CdRb2SiTe4 (#121)
functional: r2SCAN+rVV10
me* in the ab plane: 0.38 m_0
me*[001]: 0.39 m_0

Ca2O10Si2TiZr (#2)
functional: GW (G₀W₀@r2SCAN)
theoretical energy gap: 5.80 eV

Y3InP (yttrium indium phosphide) (#62)
functional: r2SCAN+rVV10
number of electrons in occupied 4d states per Y atom: 2.0
DOS-weighted average of E − EF over occupied Y 4d states: -1.87 eV
number of electrons in occupied 5s states per In atom: 1.2
DOS-weighted average of E − EF over occupied In 5s states: -5.41 eV
number of electrons in occupied 5p states per In atom: 2.6
DOS-weighted average of E − EF over occupied In 5p states: -1.31 eV

IrO2H5Cl6 (C2/c)
functional: r2SCAN+rVV10
convex hull distance ΔE_hull: 0.0 meV atom⁻¹
cohesive energy (E_coh): 3.18 eV atom⁻¹
density: 3.35 g/cm3
ΔEf with SOC: -0.844 eV atom⁻¹

AgZnScCl6 (silver zinc scandium chloride) (#163)
functional: r2SCAN
atomic volume: 23.2 Å3/atom

Ba2PdIrO6 (barium palladium iridium oxide) (#12)
functional: r2SCAN
distance between the nearest iridium and oxygen atoms: 2.01 Å
distance between the nearest palladium and oxygen atoms: 2.03 Å
distance between the nearest barium and oxygen atoms: 2.77 Å

I7PoSc3 (#156)
functional: r2SCAN+rVV10
atomic volume: 36.6 Å3/atom

Li3Sc3USe8 (R-3m)
functional: r2SCAN
main component Vzz of the EFG tensor at Li: 0.017 ×10²¹ V/m²
electric field gradient asymmetry η at the lithium nucleus: 0.79
magnitude of the Li quadrupole coupling constant: 0.016 MHz
highest Li NQR frequency: 0.009 MHz
main component Vzz of the EFG tensor at Sc: 0.56 ×10²¹ V/m²
electric field gradient asymmetry η at the scandium nucleus: 0.53

LiIn2PuI6 (lithium indium plutonium iodide) (#146)
functional: r2SCAN+U
saturation magnetic polarisation Js: 0.14 T

CrF3 (chromium(III) fluoride) (#62)
functional: r2SCAN+U
Néel point: 32 K
mean-field ordering temperature: 43 K
paramagnetic Curie–Weiss temperature: -37 K
magnon bandwidth: 7.8 meV
fastest spin-wave speed: 2.6 km s⁻¹
expt.: CrF3 (R-3c): Curie-Weiss temperature = -124 K; CrF3 (VF3 type, R-3c): Néel temperature = 69.8 K (canted antiferromagnet)

Ba5Sb2Si (#62)
functional: r2SCAN+rVV10
conduction-band effective mass: 0.84 m_0

SrAu intermetallic (#63)
functional: r2SCAN
Bader partial charge averaged over Sr sites: 1.36 e
Bader partial charge averaged over Au sites: -1.36 e